{"formula": "Pb2SnS3", "sg": "#59", "case": "(001) plane strained biaxially by -1%", "xc": "LDA", "volume [Å³/atom]": 24.3}